In the lab, SnS2 (P-3m1) shows an electron affinity of 4.16 eV (single crystal, 300 K, slight surface contamination, possible band bending, XPS and IPES).
Q: What does PBE+D2 give for a 2D slab of 4H-SnS2 (thickness 1 layer)?
A: The electron affinity is 5.19 eV.

Task: estimate the PET-MAD-S 1.6+D3(BJ) (machine-learned potential) result for ZrTe5 in Cmcm.
Answer: volume 33.3 Å³ per atom